PET-OMat-S (machine-learned potential) run on La3YBi3Sb [Amm2] finished: volume = 35.2 Å³/atom
DFT (r2SCAN) run on Ta4Mn6NiAu [P-3m1] finished: density = 13.57 g/cm³, mean distance to the nearest neighbour = 2.470 Å, lattice constant a = 4.750 Å, lattice constant c = 8.195 Å, mean distance from Au to its 12 nearest neighbours = 2.689 Å, mean distance from Ni to its 12 nearest neighbours = 2.625 Å
hybrid DFT (HSE06) run on (1 1 0)-oriented Y₃PdAg₂ surface [P4/mmm, #123], d_slab = 10.0 Å finished: density of states within about 0.2 eV of the Fermi level = 0.671 states/eV per atom
optPBE-vdW run on Mg₃Ga₂Si₃N₈ [P4̄, #81] finished: theoretical widest gap near the Fermi level = 3.007 eV, theoretical gap between filled and empty levels = 3.007 eV
DFT-PBEsol run on HgZn3S3Te [Cm], Li substituting for Hg, 1 in 4 (remark: doubtful) finished: net spin moment of the cell = 0.111 μB, largest spin moment on one atom = 0.031 μB
rVV10 run on In₃Bi₂SbS₆ [Cm, #8] finished: volume = 27.6 Å³/atom
DFT (r2SCAN) run on (1 0 0)-oriented Ca₆GaAl surface [I4/mmm, #139], d_slab = 5.2 Å (remark: doubtful) finished: density of states within about 0.2 eV of the Fermi level = 0.783 states/eV per atom
hybrid DFT (HSE06) run on Cu₃As₂O₈ [P1̄, #2], point defect Si_As, on 1 of 4 sublattice sites (remark: not the ground state) finished: theoretical gap between filled and empty levels = 1.724 eV, net spin moment of the cell = 5 μB, largest spin moment on one atom = 0.785 μB
vdW-DF3-opt1 run on Ta₃WAl₁₂ [Immm, #71] (remark: doubtful: it includes the strain energy of another functional's geometry) finished: energy of formation = -0.25 eV/atom
DFT-PBEsol run on Au₃Ag₂ [P4/m, #83] finished: energy of formation = -0.06 eV/atom
HSEsol run on (1 0 0)-oriented SrRu₂SiP surface [I4mm, #107], d_slab = 8.2 Å finished: theoretical band gap = 0.00 eV
LAK run on BaWO₃ [Pm3̄m, #221] finished: volume = 13.6 Å³/atom
SCAN+rVV10 run on Mg₄Ag₈Ga₄OF₂₇ [Pm, #6] finished: largest spin moment on one atom = 0.335 μB
DFT (r2SCAN) run on (1 1 0)-oriented Zr₄Al surface [I4/m, #87], d_slab = 19.8 Å finished: theoretical band gap = 0.00 eV
DFT (r2SCAN) run on InGaAl₂Sb₄ [P4̄2m, #111], point defect Sn_In, on 1 of 6 sublattice sites finished: density of states within about 0.4 eV of the Fermi level = 0.396 states/eV per atom
hybrid DFT (HSE06) run on ScRh₆Ga₅ [C2/m, #12], point defect Sc_Rh× (next to 7 Ga, 6 Rh and 1 Sc), 36-atom cell, chemical potentials of the pure elements (remark: doubtful: it includes the strain energy of another functional's geometry) finished: defect formation energy = 1.66 eV